{"compound": "Cd2PbS2Te", "space_group": "P3m1, No. 156", "system": "on the lattice of Cd2HgS2Te", "method": "hybrid DFT (HSE06)", "calculated direct gap E_g,dir [eV]": 1.561}
{"compound": "AuF6NO2", "space_group": "P2/m, No. 10", "system": "at 0.5 GPa", "method": "r2SCAN+D3(BJ)", "average volume per atom [Å³ per atom]": 12.6}
{"compound": "AsBa2Ca4P2Sb", "space_group": "I4mm, No. 107", "method": "hybrid DFT (HSE06)", "calculated VBM–CBM gap [eV]": 2.31}
{"compound": "CdHg2MnS4", "space_group": "Cm, No. 8", "method": "hybrid DFT (HSE06)", "remark": "not the ground state", "heat of formation [eV/atom]": -0.61}
{"compound": "AlIn2N5Sc2", "space_group": "R3m, No. 160", "system": "on the lattice of Y2Sc2AlN5", "method": "optB86b-vdW", "calculated VBM–CBM gap [eV]": 0.99}
{"compound": "AlCo6In2Sc3", "space_group": "C2/m, No. 12", "method": "hybrid DFT (HSE06)", "calculated VBM–CBM gap [eV]": 0.00}
{"compound": "ScZnNiIn", "space_group": "F-43m", "method": "DFT (r2SCAN)", "remark": "without LO-TO splitting", "highest Γ-point phonon frequency [1/cm]": 241}
{"compound": "HfS4Se6Ti4", "space_group": "P3m1, No. 156", "system": "-3.6% uniaxial strain along [1-100], other dimensions held", "method": "HISS+SOC", "calculated VBM–CBM gap [eV]": 0.00}
{"compound": "Sc2C", "space_group": "P-3m1", "system": "-1% biaxial strain in the (0001) plane", "method": "DFT (r2SCAN)", "calculated VBM–CBM gap [eV]": 0.00}
{"compound": "Ag2ZnSnS4", "space_group": "Pc", "method": "PET-MAD-S 1.6 (machine-learned potential)", "remark": "without LO-TO splitting", "highest Γ-point phonon frequency [1/cm]": 336}
{"compound": "Ge5SSe2Te2", "space_group": "R3m, No. 160", "system": "+2% biaxial strain in the (0001) plane, other dimensions held", "method": "DFT (r2SCAN)", "remark": "without LO-TO splitting", "highest Γ-point phonon frequency [1/cm]": 232}
{"compound": "Cu6Se8SnW", "space_group": "F-43m, No. 216", "method": "DFT-PBEsol", "G_VRH [GPa]": 21.33, "Young's modulus (Voigt–Reuss–Hill average) [GPa]": 56.70, "elastic stiffness c11 [GPa]": 74.88, "elastic stiffness c12 [GPa]": 45.34, "elastic stiffness c44 [GPa]": 27.30, "Poisson's ratio from the Hill-averaged bulk and shear moduli": 0.329}
{"compound": "Al3Ga2N3P2", "space_group": "R3m, No. 160", "method": "r2SCAN+SOC", "average volume per atom [Å³ per atom]": 14.2}
{"compound": "MgCd4SeTe4", "space_group": "Imm2", "method": "r2SCAN+SOC", "heat of formation [eV/atom]": -0.71}
{"compound": "SSe5Sn7Te", "space_group": "R3m, No. 160", "method": "PET-OMat-S (machine-learned potential)", "elastic stiffness c11 [GPa]": 66.29, "elastic stiffness c12 [GPa]": 23.44, "elastic stiffness c13 [GPa]": 25.68, "elastic stiffness c33 [GPa]": 29.83, "elastic stiffness c44 [GPa]": -11.90}
{"compound": "BaSr2CaTe4", "space_group": "P2/m", "method": "hybrid DFT (HSE06)", "calculated direct gap E_g,dir [eV]": 2.374}
{"compound": "NbO", "space_group": "Pm-3m, No. 221", "system": "+0.5% uniaxial strain along [111]", "method": "DFT (r2SCAN)", "electrical resistivity at 300 K [μΩ-cm]": 18.6, "measured": "unstrained NbO (NaCl type, Pm-3m): resistivity = 13 μΩ cm (300 K)"}
{"compound": "LiTiRhPb", "space_group": "F-43m", "system": "-0.5% uniaxial strain along [001]", "method": "PET-OMat-S (machine-learned potential)", "E_strain [meV per atom]": 0.105, "σ_uniaxial (tensile > 0) [GPa]": -0.389}
{"compound": "Nb2Ni2SiGe", "space_group": "Imma", "method": "hybrid DFT (HSE06)", "G_VRH [GPa]": 87.74, "Young's modulus (Voigt–Reuss–Hill average) [GPa]": 231.4, "maximum zone-centre vibrational frequency of the computational cell [1/cm]": 400.9, "formation energy referenced to the P4/nmm phases of NbNiSi and NbNiGe [meV per atom]": 3.256, "Poisson's ratio from the Hill-averaged bulk and shear moduli": 0.319, "longitudinal wave velocity of the polycrystalline aggregate [km s⁻¹]": 6.366}
{"compound": "Ag4AlGa3Zr4", "space_group": "Imm2, No. 44", "method": "DFT (r2SCAN)", "heat of formation [eV/atom]": -0.36}
{"compound": "MgS2Zn", "space_group": "Pna2_1, No. 33", "system": "+1% biaxial strain in the (001) plane, other dimensions held", "method": "DFT (r2SCAN)", "E_strain [meV per atom]": 2.071, "half-trace of the in-plane stress tensor (compression negative) [GPa]": 1.535}
{"compound": "BaCaO6ScTa", "space_group": "F-43m, No. 216", "method": "TASK", "electron effective mass m* [m₀]": 0.61}
{"compound": "InP2Rb3", "space_group": "Ibam, No. 72", "system": "on the lattice of K3InP2", "method": "DFT-PBEsol", "remark": "doubtful", "ε_s": 11.6}
{"compound": "K2Na2Se4Zr", "space_group": "C2/m, No. 12", "method": "DFT (r2SCAN)", "harmonic mean of the directional hole effective masses [m₀]": 0.652}